Crystal & System & Theory & Remark & Result \\
\hline
cleavage of the B–O bond in the borosilicate glass model cluster B(OH)$_2$-OSi(OH)$_3$ by aqueous H$_3$PO$_4$ & plus 4 explicit H2O, etchant conc. 1 M, proceeding associatively & ωB97M-V/SMD//B3LYP-D4 & this method missed its lab check & G$_{rel}$ of the reactant complex (RC) at 25 °C, with the infinitely separated reactants set to zero 14.8 kJ mol⁻¹; first transition-state free energy referenced to the reactants at infinite separation (boron–oxygen bond formation, 25 °C) 35.2 kJ mol⁻¹; G(first intermediate, adduct) − G(separated reactants) at 25 °C 29.7 kJ mol⁻¹; relative free energy of the second transition structure (H transfer) at 25 °C, with the sum of the isolated reactants set to zero 48.3 kJ mol⁻¹; Gibbs free energy change from the separated reactants to the second intermediate, an adduct, at 25 °C 44.7 kJ mol⁻¹; G$_{rel}$ of the 3rd TS (B-O bond-breaking step, T = 25 °C, zero at isolated reactants) 51.5 kJ mol⁻¹ \\
neutral In–As bond hydrolysis in In(OH)$_2$(H$_2$O)–AsH$_2$ (InAs cluster model) in water & without additional explicit water molecules, etchant 1 mol L⁻¹, hydrolysis route & ωB97M-V/SMD//B3LYP-D4 & this method missed its lab check; includes the metal's uptake of water; the metal may hold too few waters & G$_{rel}$ of the reactant complex (RC) at 25 °C, with the infinitely separated reactants set to zero 4.9 kJ mol⁻¹; relative Gibbs energy of transition state 1 with respect to the separated reactants, 2 H transfers, at 25 °C 116.8 kJ mol⁻¹; Gibbs free energy of the intermediate (bond intact, no new ligand other than water on the metal) relative to the separated reactants at 25 °C 52.1 kJ mol⁻¹; relative free energy of the product complex (PC) at 25 °C, with the sum of the isolated reactants set to zero 65.1 kJ mol⁻¹ \\
HF$_2$⁻-induced splitting of Ge(SiH$_3$)(OH)F-SiH$_3$ (SiGe model cluster) at its Ge–Si bond under aqueous conditions & plus 3 explicit H2O, etchant conc. 1 M, proceeding associatively & ωB97M-V/C-PCM//B3LYP-D4 & this method missed its lab check & G$_{rel}$ of the reactant complex (RC) at 25 °C, with the infinitely separated reactants set to zero 12.6 kJ mol⁻¹; G(first intermediate, adduct) − G(separated reactants) at 25 °C 14.9 kJ mol⁻¹; ΔG of TS2 vs. separated reactants (Ge–Si cleavage, 25 °C) 129.4 kJ mol⁻¹; Gibbs free energy change at 25 °C from the separated reactants to the second intermediate, with the bond broken and a new group bonded to the central atom 123.6 kJ mol⁻¹; G$_{rel}$ of the 3rd TS (2 H transfers, T = 25 °C, separated reactants as reference) 144.2 kJ mol⁻¹; relative free energy of the product complex (PC) at 25 °C, with the sum of the isolated reactants set to zero -33.0 kJ mol⁻¹ \\
wet-etch step in which HF and H$_3$O⁺ in water jointly break the Ti-O bond of the TiO$_2$ cluster model Ti(OH)F$_2$-OTi(OH)$_3$ & with 3 extra waters treated explicitly, 1 mol L⁻¹ preassembled etchant, metal first coordinates the incoming group & ωB97M-V/SMD//B3LYP-D4 & this method missed its lab check; includes the metal's uptake of water; the metal may hold too few waters; forms with a further bridge, which can be much lower, were left out & G$_{rel}$ of the reactant complex (RC) at 25 °C, with the infinitely separated reactants set to zero -53.0 kJ mol⁻¹; Gibbs free energy of the first transition state (Ti-F bond formation and H transfer) relative to the separated reactants at 25 °C -29.7 kJ mol⁻¹; ΔG(INT1) at 25 °C relative to separated reactants (scissile bond intact, incoming non-water ligand coordinated to the metal) -92.0 kJ mol⁻¹; Gibbs free energy change from the isolated reactants to the second transition state (involving 2 H transfers) at 25 °C -43.3 kJ mol⁻¹; ΔG(IM2) relative to isolated reactants (bond unbroken, new metal-bound group other than H₂O, T = 25 °C) -76.3 kJ mol⁻¹; G$_{rel}$ of the 3rd TS (Ti-O bond-breaking step, T = 25 °C, zero at isolated reactants) -35.0 kJ mol⁻¹ \\